DFT results

| crystal | space group | case | theory | surface energy per unit area [J m⁻²] |
|---|---|---|---|---|
| CoAl3 | Pnma | (011) surface, no spin | r²SCAN | 1.61 |
| AlV2C MAX phase | P63/mmc, #194 | (20-21) surface | r²SCAN | 2.44 |